{"formula": "ordered SnS0.5Se1.5", "sg": "P3m1", "case": "neutral Se vacancy defect (VSe) (site 1 of 3), 24 atoms per supercell, pure elements as reference", "xc": "MACE-MPA-0+D3(BJ) (machine-learned potential)", "formation energy [eV]": 1.42}
{"formula": "NbSiC2", "sg": "R3m", "case": "neutral Si-on-C antisite (SiC) (next to 3 Nb and 1 Si), 28 atoms per supercell, pure elements as reference", "xc": "DFT (r2SCAN)", "formation energy [eV]": 2.54}
{"formula": "B3N2P", "sg": "P3m1", "case": "neutral B vacancy defect (VB) (next to 3 N), 24 atoms per supercell, pure elements as reference", "xc": "DFT-PBE", "remark": "doubtful: it includes the strain energy of another functional's geometry", "formation energy [eV]": 3.06}
{"formula": "quartz-type GeO2", "case": "neutral Cu at an interstitial site (Cu_i), in the germanium-rich limit, using a cell of 27 atoms", "xc": "MACE-MPA-0 (machine-learned potential)", "formation energy [eV]": 1.56}
{"formula": "NaCl-type NdS", "case": "neutral Nd vacancy defect (VNd), in the sulfur-rich limit, using a cell of 32 atoms", "xc": "DFT-PBEsol", "formation energy [eV]": -1.06}
{"formula": "hexagonal La2O2S", "case": "neutral O interstitial (O_i), 30 atoms per supercell, pure elements as reference", "xc": "DFT-PBEsol", "formation energy [eV]": -0.59}
{"formula": "TiMoSe2Te2", "sg": "P3m1", "case": "neutral Te vacancy defect (VTe) (next to 3 Ti), 24 atoms per supercell, pure elements as reference", "xc": "DFT (r2SCAN)", "remark": "doubtful: it includes the strain energy of another functional's geometry", "formation energy [eV]": 0.53}
{"formula": "TaMoS3Se", "sg": "P3m1", "case": "neutral Se-on-Mo antisite (SeMo), 24 atoms per supercell, pure elements as reference", "xc": "DFT-PBE", "remark": "doubtful: it includes the strain energy of another functional's geometry", "formation energy [eV]": 6.01}
{"formula": "α-B", "sg": "R-3m", "case": "neutral monovacancy (VB) (7-fold site), 48 atoms per supercell, pure elements as reference", "xc": "DFT (r2SCAN)", "formation energy [eV]": 3.27}
{"formula": "Ni3IrSi4", "sg": "Pm", "case": "neutral Ir-on-Ni antisite (IrNi) (site 2 of 3), 32 atoms per supercell, pure elements as reference", "xc": "DFT (r2SCAN)", "remark": "doubtful: it includes the strain energy of another functional's geometry", "formation energy [eV]": -0.47}
{"formula": "ordered MoSe0.5Te1.5", "sg": "P3m1", "case": "neutral Se-on-Te antisite (SeTe) (site 1 of 3), 24 atoms per supercell, pure elements as reference", "xc": "rVV10", "formation energy [eV]": -0.59}
{"formula": "ordered Sn0.375Ge0.625", "sg": "P3m1", "case": "neutral Sn vacancy defect (VSn) (site 1 of 3), in the tin-rich limit, using a cell of 32 atoms", "xc": "r2SCAN+rVV10", "remark": "doubtful: it includes the strain energy of another functional's geometry", "formation energy [eV]": 2.95}
{"formula": "Sr2CaF6", "sg": "P-3m1", "case": "neutral H interstitial, 36-atom cell, from the pure elements", "xc": "DFT (LDA)", "formation energy [eV]": 2.30}
{"formula": "NbWSTe3", "sg": "P3m1", "case": "neutral Te interstitial (Te_i), 24 atoms per supercell, pure elements as reference", "xc": "rev-vdW-DF2", "remark": "doubtful: the cells may differ in a second way, such as a distortion that only some of them made, so their differences needn't come from the stated change", "formation energy [eV]": 2.78}
{"formula": "ZrO2", "sg": "P42/nmc", "case": "neutral Zr vacancy defect (VZr), in the zirconium-rich limit, using a cell of 24 atoms", "xc": "MACE-MPA-0 (machine-learned potential)", "formation energy [eV]": 15.33}
{"formula": "Sn3PtS7Se", "sg": "R3m", "case": "neutral S vacancy defect (VS) (site 3 of 3), 24 atoms per supercell, pure elements as reference", "xc": "PET-MAD-S 1.6 (machine-learned potential)", "formation energy [eV]": 1.98}